| Formula | System | Functional | Remark | Result |
|---|---|---|---|---|
| amorphous Al3O3N | reaction Al-N + H2 → Al-H + H-N of one molecule with one Al-N bond, at one 1.89 Å bond picked as typical, with the attacked Al bonded to 1 O and 3 N, and the leaving N to 4 Al at angles of 82°, 88° and 114° to the bond | PBE0-D3(BJ) on r²SCAN+rVV10 geometries | a learned potential made the glass | calculated zone-center band gap of the bare supercell before adding the molecule 5.35 eV; calculated Γ–Γ gap of the periodic cell at the reactant-complex geometry 5.34 eV |
| freestanding HfO2 membrane with (101) faces and 8 cation layers, derived from the polar oIII polymorph (Pca2_1) | P ∥ c, 1 NH3(ads) per face, 36 Å² cell | r²SCAN on r²SCAN+rVV10 geometries | not checked against measurements; includes the effect of the field from its faces' net charge; the bare film is only metastable; it may have no barrier to the lower form; only metastable | ΔE per adsorbed NH3 with respect to the clean film (negative when adsorption is favored) -1.756 eV |